First-principles data

* C49 HfSi2 (space group Cmcm, No. 63): RPBE + Boltzmann transport (remark: the same calculation in r2SCAN missed its lab check) electron mean free path in the a direction at 295 K, as the ρλ product over the electron-phonon resistivity 12.4 nm, λb at 295 K, electron mean free path from (ρλ)_b/ρph,b 9.73 nm, electron mean free path in the c direction at 295 K, as the ρλ product over the electron-phonon resistivity 12.2 nm, electron mean free path along [100], weighted by contribution to the current, at 295 K 13.8 nm, λe along b (current-weighted, T = 295 K) 10.5 nm, current-weighted electron mean free path along the c axis at 295 K 13.5 nm
* Ni2ZrSi2 (space group I4/mmm, No. 139): PBEsol + Boltzmann transport (remark: the same calculation in r2SCAN missed its lab check) electron mean free path in the a direction at 295 K, as the ρλ product over the electron-phonon resistivity 7.48 nm, electron mean free path in the c direction at 295 K, as the ρλ product over the electron-phonon resistivity 8.43 nm, electron mean free path along [100], weighted by contribution to the current, at 295 K 8.53 nm, current-weighted electron mean free path along the c axis at 295 K 9.34 nm